Computed values

According to r2SCAN+rVV10 shifted to the HSE06 gap, TcC₄H₆S₄ in C2/m has a calculated E_onset − Eg of 0.28 eV, an optical absorption edge at 10 μm⁻¹ (direct transitions only) of 2.67 eV, a direct absorption coefficient at 589 nm of 0.00 per μm and an ideal solar cell efficiency for a 0.5 μm thick absorber with direct absorption only of 9.5 %.
At the HSE level, Ba2SrSn2As4 in C2/m shows a calculated band gap of 0.00 eV.